Within r2SCAN meta-GGA, manganese titanium germanide (Mn₂TiGe) [#225] is found to have a reflectivity at 450 nm of 50 %, a reflectivity at 550 nm of 48 %, a reflectivity at 633 nm of 54 % and a reflectivity at 650 nm of 55 %.

Nb3Mo3Al2 [R32] was studied in r2SCAN meta-GGA, where its reflectivity at 450 nm equals 57 %, its reflectivity at 550 nm equals 55 %, its reflectivity at 633 nm equals 57 % and its reflectivity at 650 nm equals 57 %.

Within r2SCAN meta-GGA, intermetallic ScRhCuAu [#47] is found to have a reflectivity at 450 nm of 61 %, a reflectivity at 550 nm of 64 %, a reflectivity at 633 nm of 61 % and a reflectivity at 650 nm of 61 %.

Within r2SCAN meta-GGA, Zr₄CS [#12] is found to have a reflectivity at 450 nm of 42 %, a reflectivity at 550 nm of 49 %, a reflectivity at 633 nm of 51 % and a reflectivity at 650 nm of 51 %.